Computed values

We ran r²SCAN on F at the asymmetric 35.4° grain boundary (1 -4 1)/(-11 -4 5) (Σ27) in L12 Al3Sc (lowest-energy configuration found, 1.88 solute atoms/nm²) (remark: not checked against measurements; the solute changed the boundary's structure) and found that its ⟨E_seg⟩ per solute atom (from its most stable bulk Al3Sc site, negative if bound) is -2.06 eV.